Simulation summary

When Au_Si in α-quartz SiO₂ [P3₂21] (ground-state configuration in each charge state) is calculated with HSEsol (remark: depends on the cell's size; not checked against measurements), the pressure coefficient of the transition level's height above the valence band (0/-1) is 92 meV/GPa and the pressure coefficient of the transition level's depth below the conduction band (0/-1) is 12 meV/GPa. When Ag on Zn's site next to a vacancy of Zn in zinc-blende ZnS [F-43m] (in its lowest form at each charge) is calculated with HSE06 (remark: the pair may not be bound; an unsure charge correction; not checked against measurements), the pressure coefficient of the transition level's height above the valence band (-2/-3) is 11 meV/GPa and the pressure coefficient of the transition level's depth below the conduction band (-2/-3) is 52 meV/GPa. We ran HSE06 on a nearest-neighbor Hf_Al–V_La pair in rhombohedral perovskite LaAlO₃ (ground-state configuration in each charge state) (remark: rough, as the host's stress is far from linear; not checked against measurements) and found that its pressure coefficient of the transition level's height above the valence band (-1/-2) is -2 meV/GPa and its pressure coefficient of the transition level's depth below the conduction band (-1/-2) is -7 meV/GPa.